DFT results

Task: estimate the r2SCAN meta-GGA result for AsIn$_{3}$Sb$_{2}$ [P$\bar{3}$m1, no. 164].
Answer: DOS near E$_{F}$ (about ±0.2 eV) 0.534 states/eV per atom

Task: estimate the DFT (PBEsol) result for NiPPd [P$\bar{6}$2m, no. 189] (fixed PdNiAs cell).
Answer: DOS near E$_{F}$ (about ±0.2 eV) 0.693 states/eV per atom

Q: What does DFT (PBEsol) give for Ag$_{2}$BMg$_{2}$Pt$_{4}$ [I4/mmm, no. 139]?
A: The DOS near E$_{F}$ (about ±0.2 eV) is 0.244 states/eV per atom, the Voigt–Reuss–Hill shear modulus is 48.30 GPa, the Young's modulus E in the Hill approximation is 132.1 GPa, the C$_{11}$ is 307.6 GPa, the C$_{12}$ is 98.75 GPa and the C$_{13}$ is 115.5 GPa.

Q: What does optB86b-vdW give for GeIrPt [F$\bar{4}$3m, no. 216]?
A: The DOS near E$_{F}$ (about ±0.2 eV) is 0.330 states/eV per atom and the avg. Fermi velocity v$_{F}$ is 9.439 10⁵ m/s.

Q: What does r2SCAN meta-GGA give for La2Ge2Te [R-3m]?
A: The DOS near E$_{F}$ (about ±0.2 eV) is 0.380 states/eV per atom.

Task: estimate the DFT-LDA result for Al$_{3}$Mn$_{4}$Si [P4/mmm, no. 123].
Answer: DOS near E$_{F}$ (about ±0.2 eV) 0.966 states/eV per atom, spin polarization around the Fermi energy -44.10 % and largest local magnetic moment (spin contribution) 1.802 μB

Task: estimate the r²SCAN+SOC result for Ti3C2 [P-3m1] (on the lattice of Zr3C2) (remark: doubtful: a control may not isolate what it is meant to, or may not be quite as described).
Answer: DOS near E$_{F}$ (about ±0.2 eV) 0.625 states/eV per atom

Q: What does LAK give for InLuPd$_{4}$ [F$\bar{4}$3m, no. 216]?
A: The DOS near E$_{F}$ (about ±0.2 eV) is 0.508 states/eV per atom.

Task: estimate the r2SCAN meta-GGA result for Ir$_{3}$Ni [R$\bar{3}$m, no. 166].
Answer: DOS near E$_{F}$ (about ±0.2 eV) 1.040 states/eV per atom, avg. Fermi velocity v$_{F}$ 4.824 10⁵ m/s, spin polarization around the Fermi energy -22.01 % and largest local magnetic moment (spin contribution) 0.653 μB

Q: What does HSE06 hybrid DFT give for Al$_{3}$Co$_{4}$La [R$\bar{3}$m, no. 166]?
A: The DOS near E$_{F}$ (about ±0.2 eV) is 0.490 states/eV per atom, the Voigt–Reuss–Hill shear modulus is 37.81 GPa, the Young's modulus E in the Hill approximation is 102.8 GPa, the C$_{11}$ is 228.0 GPa, the C$_{12}$ is 101.1 GPa and the C$_{13}$ is 73.57 GPa.

Task: estimate the r2SCAN meta-GGA result for AgAu$_{2}$In$_{2}$ [P$\bar{3}$m1, no. 164].
Answer: DOS near E$_{F}$ (about ±0.2 eV) 0.251 states/eV per atom, directionally averaged bare plasma frequency 6.299 eV, free-carrier plasma energy in the ab plane 6.523 eV, Drude ħω_p (c-axis component) 5.823 eV, direction-averaged ρλ 15.06 10⁻¹⁶ Ω m² and product of resistivity and electron mean free path in the ab plane 14.04 10⁻¹⁶ Ω m²

Q: What does OFR2 give for D019 Ir$_{3}$Mo?
A: The DOS near E$_{F}$ (about ±0.2 eV) is 0.596 states/eV per atom.

Task: estimate the revTPSS result for Se$_{2}$Ta [R$\bar{3}$m, no. 166].
Answer: DOS near E$_{F}$ (about ±0.2 eV) 0.544 states/eV per atom and avg. Fermi velocity v$_{F}$ 4.954 10⁵ m/s

Task: estimate the HSEsol result for Nb$_{6}$TaZn [I4/mmm, no. 139].
Answer: DOS near E$_{F}$ (about ±0.2 eV) 0.903 states/eV per atom

Task: estimate the DFT-LDA result for CaAg5In [I-4m2].
Answer: DOS near E$_{F}$ (about ±0.2 eV) 0.363 states/eV per atom

Task: estimate the r²SCAN-L result for CoGeTa [P4/nmm, no. 129].
Answer: DOS near E$_{F}$ (about ±0.2 eV) 0.407 states/eV per atom